r2SCAN predicts that ordered In0.5Ga0.5P0.5Sb0.5 [P3m1, no. 156] (biaxial ε∥ = -3%, (0001) plane) has a volume per atom of 26 Å³/atom.
PET-OMat-S+D3(BJ) (machine-learned potential) gives magnesium arsenide (MgAs2) [I4122, no. 98] (remark: without LO-TO splitting) a top zone-centre optical mode of 307 1/cm.
BEEF-vdW gives hafnium selenide (HfSe) [P-6m2, no. 187] (with the lattice vectors of TiSe) a min. optical phonon freq. at Γ (imag. as negative) of 256.7 1/cm.
r2SCAN predicts that MgSbSe2I [C2/m, no. 12] (+1.6% strain along the [100] axis, no transverse cell relaxation) (remark: without LO-TO splitting) has a top zone-centre optical mode of 260 1/cm.
r2SCAN gives intermetallic V7Cr [I4/mmm, no. 139] (biaxial ε∥ = +3%, (001) plane) (remark: without LO-TO splitting) a top zone-centre optical mode of 283 1/cm.
As measured, CsSnCl3 (monoclinic, P21/c) has a density of 3.45 g/cm³ (single crystal, directly measured density). r2SCAN predicts that CsSnCl3 [Pnma] has a ρ_calc of 3.654 g/cc, an average nearest-neighbor distance of 2.843 Å, an a-axis length of 9.110 Å, a cell parameter along the b axis of 4.297 Å, a c of 16.62 Å and a ⟨dNN⟩ for Cl of 2.746 Å.
vdW-DF3-opt1 gives KInSe2 [P-3m1] a second-order elastic constant C13 of 20.14 GPa, a second-order elastic constant C33 of 78.16 GPa, a second-order elastic constant C44 of 22.64 GPa, a Poisson's ratio (Voigt–Reuss–Hill average) of 0.269, a vL (polycrystal) of 3.828 km/s and a shear sound speed (polycrystalline) of 2.153 km/s.
r2SCAN predicts that intermetallic Li3Ga [Fm-3m, no. 225] (-3.6% (110) biaxial strain, out-of-plane dimension fixed) has a density of states N(E) averaged over approximately EF ± 0.2 eV of 0.356 states/eV per atom, a mean Fermi velocity ⟨vF⟩ of 8.802 10⁵ m/s, a strain energy of 10.04 meV per atom and an avg. in-plane stress (+ = tension) of -3.104 GPa.